| crystal | theory | remark | mass density of the insulator [g/cm3] | insulator's high-frequency relative permittivity ε∞ |
|---|---|---|---|---|
| single-layer MoS2/Sc0.6La0.4O1.5 interface | r²SCAN | a learned potential made the glass; this method failed its lab check | 4.844 | 4.187 |
| 4H-SiC/Hf0.5Si0.5O1.71N0.19 interface | r²SCAN | a learned potential made the glass | 5.445 | 3.186 |
| Si/Zr0.9Zn0.1O1.38N0.35 interface | r²SCAN | a learned potential made the glass; this method failed its lab check | 5.403 | 5.216 |
| 4H-SiC/Y0.9Si0.1O1.55 interface | r²SCAN | a learned potential made the glass | 4.807 | 3.648 |
| 4H-SiC/B0.8Dy0.2O1.5 interface | r²SCAN | a learned potential made the glass | 3.266 | 2.418 |
| 4H-SiC/BO0.6N0.6 interface | r²SCAN | a learned potential made the glass | 1.727 | 2.635 |
| GaN/Mg0.6Zn0.4O0.86N0.1 interface | r²SCAN | a learned potential made the glass | 3.851 | 3.584 |
| single-layer WS2/La0.8Nb0.2O1.7 interface | r²SCAN | a learned potential made the glass; this method failed its lab check | 5.652 | 4.124 |
| Ge/Y2Zr2O7 interface | r²SCAN | a learned potential made the glass; this method failed its lab check | 5.109 | 4.062 |
| Ga2AsP/SiO0.44N1.04 interface | r²SCAN | a learned potential made the glass; this method failed its lab check | 2.609 | 3.225 |
| single-layer MoSe2/BO1.09N0.27 interface | r²SCAN | a learned potential made the glass; this method failed its lab check | 1.680 | 2.234 |
| amorphous Hf0.6Sc0.4O1.8 on Si | r²SCAN | a learned potential made the glass; this method failed its lab check | 7.008 | 4.088 |
| amorphous Al0.7Ti0.3O1N0.43 on GaN | r²SCAN | a learned potential made the glass | 3.211 | 4.090 |
| amorphous Zn0.8Si0.2O1.2 on GaN | r²SCAN | a learned potential made the glass | 4.522 | 3.340 |
| GaN/Al0.5La0.5O1.29N0.14 interface | r²SCAN | a learned potential made the glass | 4.866 | 3.644 |
| In2AsP/MgO interface | r²SCAN | a learned potential made the glass; this method failed its lab check | 2.906 | 2.899 |